DFT results

Formula  Symmetry  Method  Imaginary part of the film's refractive index at 248 nm  Real part of the film's complex refractive index at 248 nm
Sr2Fe3O3Se2  Pbam  r2SCAN with the gap of HSE06, with independent particles  0.58  2.69
Na2HgPb  Cmcm  r2SCAN+rVV10, with independent particles  1.64  1.04